Simulation summary

Within r2SCAN (on a learned potential's structures, which DFT didn't relax again where its forces were small, with any size correction from that potential's own relaxations), orthorhombic La3IrO7 [Cmcm, no. 63] (remark: here with no correction for the supercell's size) is found to have a migration barrier for O by vacancies in all three directions of 0.99 eV. KUO3 [Pm-3m] was studied in r2SCAN (on a learned potential's structures, which DFT didn't relax again where its forces were small, with any size correction from that potential's own relaxations), where its migration barrier for O by vacancies in all three directions equals 0.93 eV. Within r2SCAN+U (on a learned potential's structures, which DFT didn't relax again where its forces were small, with any size correction from that potential's own relaxations), rhombohedral CuVO3 [R3c, no. 161] (ion: O, by: vacancy, directions: 3) is found to have a migration barrier for O by vacancies in all three directions of 0.47 eV. Within r2SCAN+U (on a learned potential's structures, which DFT didn't relax again where its forces were small, with any size correction from that potential's own relaxations), cubic molybdenum trioxide [I23, no. 197] (ion: O, by: vacancy, directions: 3) (remark: here with no correction for the supercell's size) is found to have a migration barrier for O by vacancies in all three directions of 0.44 eV.